## monoclinic YCI in C2/m, no. 12
RPBE results
density of states within about 0.2 eV of the Fermi level: 0.289 states/eV per atom